Computed values

## InNaSe$_2$ [I$\bar{4}$2d]
r2SCAN+rVV10 results
E$_f$: -0.97 eV/atom